First-principles data

transition-state theory with Eckart tunneling on CCSD(T)//ωB97X-D3(BJ) predicts that MoOF$_{4}$ + HI → MoOF$_{3}$I + HF (gas-phase protonolysis) (remark: the same calculation in ωB97M-V missed its lab check on rates; part of the path wasn't followed, so the barrier may be higher; its basis overbinds saddles with such heavy atoms, so the barrier is probably too low) has a log10 of the high-pressure-limit rate constant (cm³ molecule⁻¹ s⁻¹) at 100 °C of -20.7, a log10 of the high-pressure-limit rate constant (cm³ molecule⁻¹ s⁻¹) at 200 °C of -19.1, a log10 of the high-pressure-limit rate constant (cm³ molecule⁻¹ s⁻¹) at 300 °C of -18.0 and a log10 of the high-pressure-limit rate constant (cm³ molecule⁻¹ s⁻¹) at 400 °C of -17.2.

B2GP-PLYP-D3(BJ)//ωB97X-D3(BJ) predicts that F⁻ production by DEA to gas-phase CH$_{3}$CHF with CH$_{3}$CH as the neutral fragment (parent molecule: 1-fluoroethyl radical) (remark: not checked against measurements; a ground state's spin is unsure) has a thermodynamic threshold energy at 0 K of 1.80 eV.

HISS gives a single H trapped at an O vacancy in amorphous In–Ga–O with an In:Ga cation ratio of 3:1 (remark: a learned potential made the glass; not checked against measurements) a reaction energy per H for filling the vacancy with H from H$_{2}$(g), standard deviation over sites (q = 0 empty, q = +1 filled, E$_{F}$ at CBM) of 0.26 eV and a reaction energy per H for filling the vacancy with H from H$_{2}$(g), standard deviation over sites (q = +2 empty, q = +1 filled, E$_{F}$ at CBM) of 0.56 eV.

B3LYP-D4/C-PCM with no outer waters gives the [RhCl6]³⁻ anion in water (octahedral, singlet) a Rh-Cl distance of 2.416 angstrom.

RPBE on rescaled rev-vdW-DF2 geometries gives substitutional W at the Al site 4.4 Å below the Al/Ir-terminated IrAl(110) surface (remark: the same calculation in rev-vdW-DF2 missed its lab check on pure metals) an E$_{f}$(W_Al) with respect to solid W and Al of 3.15 eV.

hybrid DFT (HSE06) gives Zn-Si co-doped wurtzite GaN with 8.33% Zn and 8.33% Si on the cation sites (stress-free, Ga$_{40}$Zn$_{4}$Si$_{4}$N$_{48}$ SQS supercell, one configuration) (remark: not checked against measurements) an a of 3.171 angstrom and a c of 5.161 angstrom.

DFT (r2SCAN) gives an H atom (neighbours Zn at 1.73 Å (which has 4 O), Zn at 1.79 Å (4 O); nearest O at 2.27 and 2.48 Å) with the most spin in its sphere at interstitial H (charge 0; as H on metal; nearest metals Zn at 1.7 Å, Zn at 1.8 Å, Zn at 2.4 Å, Zn at 2.7 Å and Zn at 3.4 Å) in amorphous gallium-zinc oxide (1:5 Ga:Zn) (remark: a learned potential made the glass; the structure isn't a minimum in HSE06; this form is never the stable one in HSE06) a s-orbital spin population in the atom's PAW sphere of 0.158 electrons.

DFT (r2SCAN) gives Cl at the coincidence interface of Cu(111) with Al-terminated wurtzite AlN(0001) (substituting on the most compressed Cu site, one solute atom per 0.72 nm², matched at 13:9 surface cells, rotated by 13.9°, AlN strained by -2.2% and -2.2%) (remark: not checked against measurements; an idealized interface, with no sites tried inside the AlN) a ΔE$_{seg}$ (bulk Cu substitutional reference, negative = exothermic segregation) of -0.11 eV.